Computed values

Compound, Symmetry, Theory, Reflectance at 450 nm [%], Reflectance at 550 nm [%], Reflectance at 633 nm [%], Reflectance at 650 nm [%]
Mg4NiZn3, P4/mmm, DFT-r2SCAN, 75, 79, 81, 81
Ti5MoGa2, P-4m2, DFT-r2SCAN, 54, 58, 61, 61
Ca2AuBi, P4/mmm, r²SCAN+rVV10, 47, 59, 67, 69
MgAgZn4, F-43m, DFT-r2SCAN, 75, 75, 69, 69
AuIn2, C2/m, DFT-r2SCAN, 76, 74, 72, 72
PtSe4, P2_1/c, r²SCAN+rVV10, 48, 48, 45, 45
Y5Ru4Pt, P4/mmm, DFT-r2SCAN, 37, 46, 54, 55
Y6PdAl2, P42/mnm, DFT-r2SCAN, 48, 54, 57, 57